DFT results

Ba5OS4 (space group I4) by r2SCAN+rVV10 → average Bader charge of Ba 1.46 e, average Bader charge of O -1.48 e, average Bader charge of S -1.45 e
rhombohedral Ag2NiNpO6 (space group R-3, No. 148) by r2SCAN+U → average Bader charge of Ag 0.83 e, average Bader charge of Ni 1.44 e, average Bader charge of Np 2.88 e, average Bader charge of O -1.00 e
trigonal Cs3NaZn2F8 (space group P-3m1, No. 164) by r²SCAN → average Bader charge of Cs 0.92 e, average Bader charge of Na 0.91 e, average Bader charge of Zn 1.43 e, average Bader charge of F -0.82 e
tetragonal Hf2Pd3Cu (space group P4mm, No. 99) by r²SCAN → average Bader charge of Hf 1.74 e, average Bader charge of Pd -1.00 e, average Bader charge of Cu -0.47 e
monoclinic K3Ca2PtO6 (space group C2/m, No. 12) by r²SCAN → average Bader charge of K 0.81 e, average Bader charge of Ca 1.55 e, average Bader charge of Pt 1.67 e, average Bader charge of O -1.20 e
monoclinic La8Co3Au2 (space group C2/m, No. 12) by r²SCAN → average Bader charge of La 1.03 e, average Bader charge of Co -1.58 e, average Bader charge of Au -1.74 e
rhombohedral Fe2ZnC (space group R3m, No. 160) by r²SCAN → average Bader charge of Fe 0.57 e, average Bader charge of Zn 0.00 e, average Bader charge of C -1.14 e
orthorhombic MnPd2Zn (space group Pmmm, No. 47) by r²SCAN → average Bader charge of Mn 0.84 e, average Bader charge of Pd -0.63 e, average Bader charge of Zn 0.41 e
monoclinic Ca2ZrSi4O12 (space group P2_1/m, No. 11) by r²SCAN → average Bader charge of Ca 1.66 e, average Bader charge of Zr 2.80 e, average Bader charge of Si 3.33 e, average Bader charge of O -1.62 e
tetragonal Mg4Rh5Ge (space group P4/mmm, No. 123) by r²SCAN → average Bader charge of Mg 1.59 e, average Bader charge of Rh -1.36 e, average Bader charge of Ge 0.46 e
orthorhombic CaY2AgAu2Al3 (space group Amm2, No. 38) by r²SCAN → average Bader charge of Ca 1.37 e, average Bader charge of Y 1.69 e, average Bader charge of Ag -2.26 e, average Bader charge of Au -2.20 e, average Bader charge of Al 0.63 e
triclinic C8H10Br2CdN6O2 (space group P-1, No. 2) by r2SCAN+rVV10 → average Bader charge of Cd 1.14 e, average Bader charge of C 0.90 e, average Bader charge of O -1.27 e, average Bader charge of N -1.33 e, average Bader charge of H 0.34 e, average Bader charge of Br -0.64 e
monoclinic RbNaBeBr4 (space group P2_1/m, No. 11) by r2SCAN+rVV10 → average Bader charge of Rb 0.86 e, average Bader charge of Na 0.89 e, average Bader charge of Be 1.69 e, average Bader charge of Br -0.86 e
orthorhombic Ta2O2(SO4)3 (space group Pna2_1, No. 33) by r²SCAN → average Bader charge of Ta 2.97 e, average Bader charge of S 4.13 e, average Bader charge of O -1.31 e
tetragonal Ca2Cu4InSn3 (space group P-4m2, No. 115) by r²SCAN → average Bader charge of Ca 1.42 e, average Bader charge of Cu -0.46 e, average Bader charge of In 0.01 e, average Bader charge of Sn -0.34 e
orthorhombic Ba3AgTl2 (space group Cmmm, No. 65) by r²SCAN → average Bader charge of Ba 1.12 e, average Bader charge of Ag -1.17 e, average Bader charge of Tl -1.10 e
hexagonal BaIn5 (space group P6/mmm, No. 191) by r²SCAN → average Bader charge of Ba 1.20 e, average Bader charge of In -0.24 e
rhombohedral Cs2Ti(IO3)6 (space group R-3, No. 148) by r²SCAN → average Bader charge of Cs 0.91 e, average Bader charge of Ti 2.41 e, average Bader charge of I 2.71 e, average Bader charge of O -1.14 e
Rh2CoSb (space group I4/mmm) by r²SCAN → average Bader charge of Rh -0.48 e, average Bader charge of Co 0.41 e, average Bader charge of Sb 0.56 e
tetragonal MgFeRh4Ga2 (space group P4/mmm, No. 123) by r²SCAN → average Bader charge of Mg 1.61 e, average Bader charge of Fe 0.76 e, average Bader charge of Rh -0.84 e, average Bader charge of Ga 0.50 e
orthorhombic (NO)(BrOF4) (space group Pnma, No. 62) by r2SCAN+rVV10 → average Bader charge of N 1.05 e, average Bader charge of Br 2.34 e, average Bader charge of O -0.56 e, average Bader charge of F -0.57 e
tetragonal HfTaCu2Ge4 (space group P4mm, No. 99) by r²SCAN → average Bader charge of Hf 1.55 e, average Bader charge of Ta 1.17 e, average Bader charge of Cu -0.11 e, average Bader charge of Ge -0.62 e
triclinic C11H11N3S2 (space group P-1, No. 2) by r2SCAN+rVV10 → average Bader charge of C 0.23 e, average Bader charge of H 0.06 e, average Bader charge of N -1.28 e, average Bader charge of S 0.35 e
MnVSe4 (space group P2/m) by r2SCAN+rVV10 → average Bader charge of Mn 1.12 e, average Bader charge of V 1.41 e, average Bader charge of Se -0.63 e